DFT results

- monoclinic hafnium oxide [P2_1/c], Ir-for-Hf substitution, charge 0, spin 1/2, about C1 symmetry, nucleus: Ir with 6 O at 1.94 to 2.13 Å, part of the defect and with the most spin: DD-PBE0 on HSE06 geometries N↑ − N↓ in the atom's Voronoi cell 0.741 electrons